1. CaRhN (P42/mmc): mBEEF near-Fermi-level density of states (DOS, window half-width ≈ 0.4 eV) 0.396 states/eV per atom
2. WMo5Co7 (R3m): r²SCAN near-Fermi-level density of states (DOS, window half-width ≈ 0.4 eV) 1.056 states/eV per atom, spin polarization near EF -21.58 %, maximum spin magnetic moment on a single atom 1.868 Bohr magnetons
3. La2Pt5Zn5 (Pmmm), neutral La vacancy defect (next to 6 Pt and 12 Zn), 24-atom supercell: HISS near-Fermi-level density of states (DOS, window half-width ≈ 0.4 eV) 0.316 states/eV per atom
4. NbMo3 (P4/mmm), Sn dopant on a Nb site, substituted fraction x = 1/8: r²SCAN near-Fermi-level density of states (DOS, window half-width ≈ 0.4 eV) 0.589 states/eV per atom
5. LaNiO3 (R-3c): HSEsol near-Fermi-level density of states (DOS, window half-width ≈ 0.4 eV) 0.086 states/eV per atom, spin polarization near EF 100 %, maximum spin magnetic moment on a single atom 1.156 Bohr magnetons
6. Cd2Pt2SiGe (Pmc21): r2SCAN+rVV10 near-Fermi-level density of states (DOS, window half-width ≈ 0.4 eV) 0.305 states/eV per atom
7. PdBiS (P213): r2SCAN+SOC near-Fermi-level density of states (DOS, window half-width ≈ 0.4 eV) 0.419 states/eV per atom
8. ErRuAuSn (I-4m2): HSE06 near-Fermi-level density of states (DOS, window half-width ≈ 0.4 eV) 0.461 states/eV per atom, spin polarization near EF -0.51 %, maximum spin magnetic moment on a single atom 3.029 Bohr magnetons
9. HfW3Mo4N8 (Pm), O dopant on a N site (site 2 of 8), substituted fraction x = 1/16: PBEsol near-Fermi-level density of states (DOS, window half-width ≈ 0.4 eV) 0.375 states/eV per atom
10. Ti2CrRh (P4/mmm), neutral Ti-on-Cr antisite defect, 32-atom supercell: HSE06 near-Fermi-level density of states (DOS, window half-width ≈ 0.4 eV) 0.537 states/eV per atom
11. Pt9In2Bi (P4/mmm), Sn dopant on a Bi site, substituted fraction x = 1/4: HSE06 near-Fermi-level density of states (DOS, window half-width ≈ 0.4 eV) 0.399 states/eV per atom
12. Y6Sb2As3Te (P-1): optB88-vdW near-Fermi-level density of states (DOS, window half-width ≈ 0.4 eV) 0.221 states/eV per atom
13. MgYAu4Al2 (R-3m): r²SCAN near-Fermi-level density of states (DOS, window half-width ≈ 0.4 eV) 0.357 states/eV per atom
14. LaAg2Al2 (I4/mmm), Pb dopant on an Ag site, substituted fraction x = 1/10: PBEsol near-Fermi-level density of states (DOS, window half-width ≈ 0.4 eV) 0.544 states/eV per atom
15. K3Na3Nb8P5O35 (R32), F dopant on an O site (site 6 of 7), substituted fraction x = 1/35: r²SCAN near-Fermi-level density of states (DOS, window half-width ≈ 0.4 eV) 0.163 states/eV per atom
16. Sc3AlN2 (P63/mmc): HISS near-Fermi-level density of states (DOS, window half-width ≈ 0.4 eV) 0.254 states/eV per atom